{"compound": "amorphous Ga2O3 (a-Ga2O3)", "system": "Ga atom (neighbours O at 1.86, 1.88, 1.99 and 2.02 Å; nearest metal Ga at 2.67 Å; 5.07 Å from the defect) with the most spin in its sphere at an O vacancy (charge +1; the missing O was bonded to 3 Ga; nearest metals Ga at 1.9 Å, Ga at 2.2 Å, Ga at 3.1 Å, Ga at 3.1 Å and Ga at 3.2 Å)", "method": "LAK on r²SCAN geometries", "remark": "a learned potential made the glass; this form is never the stable one in HSE06", "site-projected s spin magnetisation (PAW sphere) [electrons]": 0.049, "p component of the local spin magnetization in the PAW sphere [electrons]": 0.062, "l = 2 spin population in the atom's PAW augmentation sphere [electrons]": 0.018}
{"compound": "amorphous In-Ga-Zn-O (In:Ga:Zn = 1:3:2)", "system": "Zn atom (neighbours O at 1.86 and 1.89 Å; nearest metal Ga at 2.79 Å; 1.39 Å from the defect) at an O vacancy with one H 3.9 Å away (charge 0; as H on metal; the missing O was bonded to 2 Ga and 1 Zn; the metals nearest to the vacant site are Zn at 1.4 Å, Ga at 1.9 Å, Ga at 2.3 Å, Zn at 3.1 Å and Zn at 3.7 Å)", "method": "HSE06 on r²SCAN geometries", "remark": "a learned potential made the glass; this form is never the stable one in HSE06", "site-projected s spin magnetisation (PAW sphere) [electrons]": 0.043, "p component of the local spin magnetization in the PAW sphere [electrons]": 0.057, "l = 2 spin population in the atom's PAW augmentation sphere [electrons]": 0.016}
{"compound": "amorphous InGaO_x (In/Ga = 1/1)", "system": "In atom (neighbours O at 2.02, 2.05, 2.09 and 2.18 Å; nearest metal Ga at 3.10 Å; 2.2 Å from the defect) at an O vacancy with one H 3.1 Å away (charge 0; as H on metal; the missing O was bonded to 1 In and 2 Ga; the metals nearest to the vacant site are Ga at 1.9 Å, Ga at 2.2 Å, In at 2.2 Å, Ga at 2.6 Å and Ga at 3.5 Å)", "method": "r2SCAN", "remark": "a learned potential made the glass; it may ionize in a larger cell; this form is never the stable one in HSE06", "site-projected s spin magnetisation (PAW sphere) [electrons]": 0.017, "p component of the local spin magnetization in the PAW sphere [electrons]": 0.013, "l = 2 spin population in the atom's PAW augmentation sphere [electrons]": 0.007}
{"compound": "amorphous In-Ga-Zn-O (In:Ga:Zn = 1:3:6)", "system": "H atom (neighbours Ga at 1.56 Å (which has 3 O), Zn at 1.98 Å (4 O); nearest O at 2.17 and 2.59 Å) at an O vacancy holding one H (charge 0; as H on metal; the missing O was bonded to 1 In, 2 Ga and 1 Zn; nearest metals Zn at 1.7 Å, Ga at 1.9 Å, Ga at 2.3 Å, In at 2.7 Å and Ga at 3.2 Å)", "method": "r2SCAN", "remark": "a learned potential made the glass; it may ionize in a larger cell; this form is never the stable one in HSE06", "site-projected s spin magnetisation (PAW sphere) [electrons]": 0.003}
{"compound": "amorphous In-Ga-Zn-O (In:Ga:Zn = 3:2:1)", "system": "In atom (neighbours O at 2.06, 2.17, 2.19, 2.26, 2.28 and 2.34 Å; nearest metal Zn at 3.19 Å; 4.65 Å from the defect) at an O vacancy with one H 3.3 Å away (charge 0; as H on metal; the missing O was bonded to 1 Ga and 3 Zn; the metals nearest to the vacant site are Ga at 1.7 Å, In at 1.9 Å, Zn at 2.2 Å, Ga at 3.3 Å and In at 3.8 Å)", "method": "r2SCAN", "remark": "a learned potential made the glass; this form is never the stable one in HSE06", "site-projected s spin magnetisation (PAW sphere) [electrons]": 0.002, "p component of the local spin magnetization in the PAW sphere [electrons]": 0.002, "l = 2 spin population in the atom's PAW augmentation sphere [electrons]": 0.001}
{"compound": "amorphous In-Ga-Zn oxide (In:Ga:Zn = 3:1:2)", "system": "Zn atom (neighbours O at 1.95, 1.96 and 1.96 Å; nearest metal Ga at 2.89 Å; 1.72 Å from the defect) at an O vacancy with one H 3.6 Å away (charge 0; as H on metal; the missing O was bonded to 3 In and 1 Ga; the metals nearest to the vacant site are Zn at 1.7 Å, Ga at 1.8 Å, In at 2.5 Å, Zn at 2.9 Å and Zn at 3.5 Å)", "method": "LAK on r²SCAN geometries", "remark": "a learned potential made the glass; this form is never the stable one in HSE06", "site-projected s spin magnetisation (PAW sphere) [electrons]": 0.035, "p component of the local spin magnetization in the PAW sphere [electrons]": 0.042, "l = 2 spin population in the atom's PAW augmentation sphere [electrons]": 0.009}
{"compound": "amorphous InZnO_x (In/Zn = 2/1)", "system": "In atom (neighbours O at 2.00, 2.13, 2.15, 2.17 and 2.17 Å; nearest metal Zn at 2.98 Å; 4.38 Å from the defect) at an O vacancy holding one H (charge 0; as H on metal; the missing O was bonded to 3 In; nearest metals In at 2.1 Å, In at 2.2 Å, In at 2.8 Å, In at 2.9 Å and In at 3.5 Å)", "method": "LAK on r²SCAN geometries", "remark": "a learned potential made the glass; the structure isn't a minimum in HSE06; this form is never the stable one in HSE06", "site-projected s spin magnetisation (PAW sphere) [electrons]": -0.002, "p component of the local spin magnetization in the PAW sphere [electrons]": -0.002, "l = 2 spin population in the atom's PAW augmentation sphere [electrons]": 0.000}
{"compound": "amorphous Ga-Zn oxide (Ga:Zn = 1:1)", "system": "Ga atom (neighbours O at 1.86, 1.86 and 1.89 Å; H at 1.69 Å; nearest metal Zn at 2.82 Å; 1.69 Å from the defect) at an O vacancy holding one H (charge 0; as H on metal; the missing O was bonded to 1 Ga and 2 Zn; nearest metals Ga at 1.7 Å, Zn at 2.0 Å, Zn at 2.1 Å, Ga at 2.9 Å and Zn at 3.3 Å)", "method": "LAK on r²SCAN geometries", "remark": "a learned potential made the glass; it may ionize in a larger cell; this form is never the stable one in HSE06", "site-projected s spin magnetisation (PAW sphere) [electrons]": 0.001, "p component of the local spin magnetization in the PAW sphere [electrons]": 0.009, "l = 2 spin population in the atom's PAW augmentation sphere [electrons]": 0.011}
{"compound": "amorphous Ga-Zn oxide (Ga:Zn = 2:1)", "system": "Ga atom (neighbours O at 1.83, 1.84, 1.91, 1.92 and 2.32 Å; nearest metal Zn at 3.08 Å; 4.8 Å from the defect) at an O vacancy holding one H (charge 0; as H on metal; the missing O was bonded to 2 Ga and 2 Zn; nearest metals Zn at 1.9 Å, Ga at 2.0 Å, Zn at 2.4 Å, Ga at 2.4 Å and Zn at 3.4 Å)", "method": "r2SCAN", "remark": "a learned potential made the glass; it may ionize in a larger cell; this form is never the stable one in HSE06", "site-projected s spin magnetisation (PAW sphere) [electrons]": 0.007, "p component of the local spin magnetization in the PAW sphere [electrons]": 0.005, "l = 2 spin population in the atom's PAW augmentation sphere [electrons]": 0.001}
{"compound": "a-InGaZnO4 obtained at a quenching rate of 270 K ps⁻¹", "system": "O atom (neighbours Ga at 1.81 Å (which has 4 O), In at 2.07 Å (5 O), In at 2.14 Å (4 O); 4.47 Å from the defect) at an O vacancy holding one H (charge 0; as H on metal; the missing O was bonded to 2 In and 1 Zn; nearest metals In at 2.0 Å, Zn at 2.1 Å, In at 2.6 Å, Ga at 3.2 Å and Ga at 3.3 Å)", "method": "r2SCAN", "remark": "a learned potential made the glass; it may ionize in a larger cell; this form is never the stable one in HSE06", "site-projected s spin magnetisation (PAW sphere) [electrons]": 0.007, "p component of the local spin magnetization in the PAW sphere [electrons]": 0.032}
{"compound": "amorphous In-Ga-Zn-O (In:Ga:Zn = 1:1:4)", "system": "Zn atom (neighbours O at 1.92, 2.02 and 2.14 Å; H at 1.60 Å; nearest metal Zn at 2.99 Å; 1.6 Å from the defect) at an O vacancy holding one H (charge 0; as H on metal; the missing O was bonded to 1 Ga and 2 Zn; nearest metals Zn at 1.7 Å, Ga at 1.8 Å, Zn at 2.1 Å, Zn at 3.1 Å and Zn at 3.2 Å)", "method": "r2SCAN", "remark": "a learned potential made the glass; it may ionize in a larger cell; this form is never the stable one in HSE06", "site-projected s spin magnetisation (PAW sphere) [electrons]": 0.009, "p component of the local spin magnetization in the PAW sphere [electrons]": 0.014, "l = 2 spin population in the atom's PAW augmentation sphere [electrons]": 0.008}
{"compound": "amorphous In-Ga-Zn oxide (In:Ga:Zn = 2:1:2)", "system": "O atom (neighbours Ga at 1.86 Å (which has 4 O), Zn at 2.08 Å (4 O), In at 2.22 Å (4 O), In at 2.31 Å (6 O); 4.06 Å from the defect) at an O vacancy holding one H (charge 0; as H on metal; the missing O was bonded to 1 In and 3 Zn; nearest metals Zn at 1.8 Å, Zn at 2.3 Å, Zn at 2.3 Å, In at 3.1 Å and Zn at 3.6 Å)", "method": "LAK on r²SCAN geometries", "remark": "a learned potential made the glass; this form is never the stable one in HSE06", "site-projected s spin magnetisation (PAW sphere) [electrons]": 0.005, "p component of the local spin magnetization in the PAW sphere [electrons]": 0.054}
{"compound": "amorphous InZnO_x (In/Zn = 1/1)", "system": "In atom (neighbours O at 2.07, 2.15, 2.22 and 2.23 Å; nearest metal Zn at 3.12 Å; 2.8 Å from the defect) with the most spin in its sphere at an O vacancy holding one H (charge 0; as H on metal; the missing O was bonded to 3 In; nearest metals In at 2.0 Å, In at 2.3 Å, Zn at 2.8 Å, In at 2.8 Å and Zn at 3.2 Å)", "method": "HSE06 on r²SCAN geometries", "remark": "a learned potential made the glass; it may ionize in a larger cell; this form is never the stable one in HSE06", "site-projected s spin magnetisation (PAW sphere) [electrons]": 0.113, "p component of the local spin magnetization in the PAW sphere [electrons]": 0.057, "l = 2 spin population in the atom's PAW augmentation sphere [electrons]": 0.014}
{"compound": "amorphous In-Ga-Zn-O (In:Ga:Zn = 2:3:1)", "system": "H atom (neighbours Ga at 1.57 Å (which has 3 O); nearest O at 2.49 and 2.64 Å) at an O vacancy with one H 6.0 Å away (charge 0; as H on metal; the missing O was bonded to 1 In and 2 Ga; the metals nearest to the vacant site are In at 2.0 Å, Zn at 2.2 Å, Ga at 2.5 Å, Ga at 3.0 Å and In at 3.1 Å)", "method": "LAK on r²SCAN geometries", "remark": "a learned potential made the glass; this form is never the stable one in HSE06", "site-projected s spin magnetisation (PAW sphere) [electrons]": 0.001}
{"compound": "amorphous InZnO_x (In/Zn = 1/5)", "system": "In atom (neighbours O at 2.06, 2.14, 2.14 and 2.27 Å; H at 1.81 Å; nearest metal Zn at 3.00 Å; 1.81 Å from the defect) at an O vacancy holding one H (charge 0; as H on metal; the missing O was bonded to 3 In; nearest metals In at 2.1 Å, In at 2.2 Å, In at 2.8 Å, In at 3.5 Å and Zn at 3.6 Å)", "method": "HSE06 on r²SCAN geometries", "remark": "a learned potential made the glass; it may ionize in a larger cell; this form is never the stable one in HSE06", "site-projected s spin magnetisation (PAW sphere) [electrons]": -0.001, "p component of the local spin magnetization in the PAW sphere [electrons]": 0.004, "l = 2 spin population in the atom's PAW augmentation sphere [electrons]": 0.002}
{"compound": "amorphous In-Ga-Zn-O (In:Ga:Zn = 1:1:2)", "system": "Ga atom (neighbours O at 1.81, 1.83 and 1.83 Å; nearest metal Zn at 2.91 Å; 1.77 Å from the defect) with the most spin in its sphere at an O vacancy with one H 4.0 Å away (charge 0; as H on metal; the missing O was bonded to 2 In and 2 Zn; the metals nearest to the vacant site are Ga at 1.8 Å, In at 2.0 Å, Zn at 2.1 Å, Zn at 2.8 Å and Zn at 3.3 Å)", "method": "r2SCAN", "remark": "a learned potential made the glass; this form is never the stable one in HSE06", "site-projected s spin magnetisation (PAW sphere) [electrons]": 0.043, "p component of the local spin magnetization in the PAW sphere [electrons]": 0.072, "l = 2 spin population in the atom's PAW augmentation sphere [electrons]": 0.016}
{"compound": "amorphous In-Ga-Zn-O (In:Ga:Zn = 1:2:1)", "system": "O atom (neighbours Ga at 1.86 Å (which has 3 O), Ga at 1.99 Å (6 O), In at 2.11 Å (6 O), In at 2.57 Å (5 O); 2.87 Å from the defect) at an O vacancy with one H 2.0 Å away (charge 0; as H on metal; the missing O was bonded to 2 Ga and 1 Zn; the metals nearest to the vacant site are Ga at 1.6 Å, Zn at 2.1 Å, Ga at 2.3 Å, Ga at 3.1 Å and Zn at 3.1 Å)", "method": "HSE06 on r²SCAN geometries", "remark": "a learned potential made the glass; this form is never the stable one in HSE06", "site-projected s spin magnetisation (PAW sphere) [electrons]": 0.005, "p component of the local spin magnetization in the PAW sphere [electrons]": 0.056}